First-principles data

crystal  space group  system  method  remark  single-band carrier concentration at 295 K from the absolute value of the mean RH [×10²² cm⁻³]  carrier Hall mobility normalised to a mean free path of 1 nm at 295 K [cm² V⁻¹ s⁻¹]
LaPt₅  P6/mmm  r2SCAN structure  r²SCAN + spin-orbit coupling + Boltzmann transport with a constant mean free path  the same calculation in r2SCAN missed its lab check; so anisotropic that a polycrystal's value can lie far from the mean  2.11  2.29
LaIr₃  R-3m  r2SCAN structure  LAK + Boltzmann transport with a constant mean free path  the same calculation in r2SCAN missed its lab check  3.35  1.07
cubic ReO₃  -  r2SCAN structure  PBEsol + Boltzmann transport with a constant mean free path  the same calculation in r2SCAN missed its lab check  2.54  1.90
Sc₄Ir₇Si₆  Im-3m  r2SCAN structure  r²SCAN + spin-orbit coupling + Boltzmann transport with a constant mean free path  the same calculation in r2SCAN missed its lab check; the mean Hall coefficient's sign depends on the scattering that is assumed  34.0  0.0735
Zr₆CuBi₂  P-62m  r2SCAN structure  LAK + Boltzmann transport with a constant mean free path  the same calculation in r2SCAN missed its lab check; so anisotropic that a polycrystal's value can lie far from the mean  0.513  6.14
anti-Th3P4-type La₄Sb₃  -  r2SCAN structure  HSE06 + Boltzmann transport with a constant mean free path  the same calculation in r2SCAN missed its lab check; without dispersion, so weakly bound layers or chains may lie too far apart; the mean Hall coefficient's sign depends on the scattering that is assumed  2.51  0.980
FeB-type ZrSi  -  r2SCAN structure, axes b < c < a  LAK + Boltzmann transport with a constant mean free path  the same calculation in r2SCAN missed its lab check  0.659  3.01
HfAu₃  Pmmn  r2SCAN structure, axes a < c < b  LAK + Boltzmann transport with a constant mean free path  the same calculation in r2SCAN missed its lab check; so anisotropic that a polycrystal's value can lie far from the mean  26.4  0.168
YAg₂  I4/mmm  r2SCAN structure  r²SCAN + spin-orbit coupling + Boltzmann transport with a constant mean free path  the same calculation in r2SCAN missed its lab check  6.84  0.550
Mg2Ir5GaB2  P4/mbm  r2SCAN structure  r²SCAN + spin-orbit coupling + Boltzmann transport with a constant mean free path  the same calculation in r2SCAN missed its lab check  2.09  1.53
SrHg  Pm-3m  r2SCAN structure  r²SCAN + Boltzmann transport with a constant mean free path  this method missed its lab check; the bands' parts of the mean Hall coefficient nearly cancel, so unequal scattering could change even its sign  12.9  0.356
Y₃Ge₅  Fdd2  r2SCAN structure, axes a < c < b  r²SCAN + spin-orbit coupling + Boltzmann transport with a constant mean free path  the same calculation in r2SCAN missed its lab check; so anisotropic that a polycrystal's value can lie far from the mean  1.16  1.70
YPdGe  Imm2  r2SCAN structure, axes a < c < b  r²SCAN + spin-orbit coupling + Boltzmann transport with a constant mean free path  the same calculation in r2SCAN missed its lab check; so anisotropic that a polycrystal's value can lie far from the mean  1.33  1.78
LaRh3  R-3m  r2SCAN structure  HSE06 + Boltzmann transport with a constant mean free path  the same calculation in r2SCAN missed its lab check  9.95  0.530
La2InSi2  Pbam  r2SCAN structure, axes c < a < b  r²SCAN + spin-orbit coupling + Boltzmann transport with a constant mean free path  the same calculation in r2SCAN missed its lab check; so anisotropic that a polycrystal's value can lie far from the mean  0.509  3.70
Li₂Ni₁₂P₇  P-6  r2SCAN structure  PBEsol + Boltzmann transport with a constant mean free path  the same calculation in r2SCAN missed its lab check; so anisotropic that a polycrystal's value can lie far from the mean  3.98  0.846
Y₃Ag₃Ga₈  Immm  r2SCAN structure, axes a < b < c  r²SCAN + spin-orbit coupling + Boltzmann transport with a constant mean free path  the same calculation in r2SCAN missed its lab check  0.479  3.92
HfRuSi  P-62m  r2SCAN structure  r²SCAN + spin-orbit coupling + Boltzmann transport with a constant mean free path  the same calculation in r2SCAN missed its lab check; so anisotropic that a polycrystal's value can lie far from the mean  1.33  3.04
LiPd2Sn  Fm-3m  r2SCAN structure  LAK + Boltzmann transport with a constant mean free path  the same calculation in r2SCAN missed its lab check; the lattice has imaginary phonons at 295 K in one or more functionals  83.2  0.0908
Pd₂Sn  Pnma  r2SCAN structure, axes b < a < c  HSE06 + Boltzmann transport with a constant mean free path  the same calculation in r2SCAN missed its lab check  5.53  0.787
Hf₃Sb  I-4  r2SCAN structure  r²SCAN + spin-orbit coupling + Boltzmann transport with a constant mean free path  the same calculation in r2SCAN missed its lab check; so anisotropic that a polycrystal's value can lie far from the mean  0.841  1.61
LiIrIn2  Fm-3m  r2SCAN structure  HSE06 + Boltzmann transport with a constant mean free path  the same calculation in r2SCAN missed its lab check  8.40  0.765
CaRh₆As₄  P-6m2  r2SCAN structure  PBEsol + Boltzmann transport with a constant mean free path  the same calculation in r2SCAN missed its lab check  28.2  0.116
YNiB₄  I4/mmm  r2SCAN structure  LAK + Boltzmann transport with a constant mean free path  the same calculation in r2SCAN missed its lab check  1.39  1.97
WC-type ZrTe  -  r2SCAN structure  r²SCAN + spin-orbit coupling + Boltzmann transport with a constant mean free path  the same calculation in r2SCAN missed its lab check; its Fermi surface is small, so slight doping could change this greatly  0.0489  7.21
Mo6SbS8  R-3  r2SCAN structure  r²SCAN + Boltzmann transport with a constant mean free path  this method missed its lab check; so anisotropic that a polycrystal's value can lie far from the mean  0.786  1.82
merenskyite (PdTe₂)  -  r2SCAN structure  PBEsol + Boltzmann transport with a constant mean free path  the same calculation in r2SCAN missed its lab check; without dispersion, so weakly bound layers or chains may lie too far apart  1.43  3.18
Sc2RuIn  P4/mmm  r2SCAN structure  r²SCAN + spin-orbit coupling + Boltzmann transport with a constant mean free path  the same calculation in r2SCAN missed its lab check  1.23  2.77
Au2Ga  Cmc21  r2SCAN structure, axes a < c < b  r²SCAN + Boltzmann transport with a constant mean free path  this method missed its lab check; the bands' parts of the mean Hall coefficient nearly cancel, so unequal scattering could change even its sign  1.71  1.47
LaMgRh  Pnma  r2SCAN structure, axes b < a < c  r²SCAN + Boltzmann transport with a constant mean free path  this method missed its lab check; so anisotropic that a polycrystal's value can lie far from the mean  2.16  1.06
A15 Nb₃Si  -  r2SCAN structure  r²SCAN + spin-orbit coupling + Boltzmann transport with a constant mean free path  the same calculation in r2SCAN missed its lab check; the lattice has imaginary phonons at 295 K in one or more functionals  3.53  1.84
Lu₄NiGa₁₂  Im-3m  r2SCAN structure  HSE06 + Boltzmann transport with a constant mean free path  the same calculation in r2SCAN missed its lab check; the mean Hall coefficient's sign depends on the scattering that is assumed  13.4  0.142